Calculated properties

Q: What does r²SCAN ΔSCF give for an In atom (with a share of the trapped electrons; neighbours O at 2.16, 2.21, 2.25 and 2.45 Å; nearest metal In at 2.89 Å; 2.93 Å from the defect) at interstitial H (charge -1; as a hydroxyl; nearest metals Zn at 2.4 Å, Zn at 2.9 Å, In at 2.9 Å, Zn at 2.9 Å and In at 3.0 Å) in amorphous In-Zn-O with In:Zn = 1:3 (remark: not checked against measurements; a learned potential made the glass; it may ionize in a larger cell; metals trap two of the electrons, and in HSE06 such forms are almost never as stable as charge +1; includes a lasting rearrangement of the glass; without the cell's charged background, about 0.2 eV higher per unit of positive charge)?
A: The core-level In 3d binding-energy shift (relative to its element's mean in the defect-free film) is -0.60 eV.

Task: estimate the r²SCAN ΔSCF result for an In atom (with a share of the trapped electrons; neighbours O at 2.22, 2.26, 2.28 and 2.49 Å; nearest metal Ga at 2.80 Å; 2.67 Å from the defect) at interstitial H (charge -1; as a hydroxyl; nearest metals Ga at 2.5 Å, In at 2.7 Å, In at 2.8 Å, In at 3.0 Å and In at 3.1 Å) in amorphous In-Ga-O with In:Ga = 2:1 (remark: not checked against measurements; a learned potential made the glass; it may ionize in a larger cell; metals trap two of the electrons, and in HSE06 such forms are almost never as stable as charge +1; includes a lasting rearrangement of the glass; without the cell's charged background, about 0.2 eV higher per unit of positive charge).
Answer: core-level In 3d binding-energy shift (relative to its element's mean in the defect-free film) -0.09 eV